First-principles data

compound  space group  method  maximum on-site magnetic moment [Bohr magnetons]  magnetisation μ0M [T]  abs(P(EF)) [%]  energetic preference for ferromagnetism over the lowest-lying alternative ordering [meV per magnetic atom]
Mn3Cu3SiAs2  P-62m  r2SCAN  3.95  0.00  0.0  -178